r2SCAN+D3(BJ) gives C4H12As10S8 in P-1 (at 2 GPa) a volume per atom of 15.8 Å³ per atom.